Computed values

When a Si vacancy near the interface of SiO2 on 4H-SiC(11-20) (5.3 Å into the 4H-SiC from interface 1, at a site bonded to 4 C) is calculated with DFT-HSE06 (remark: one site in one model; this method missed its lab check), the C-13 Fermi contact hyperfine constant A_iso of the most spin-polarized atom, charge state -3 is 123.7 MHz.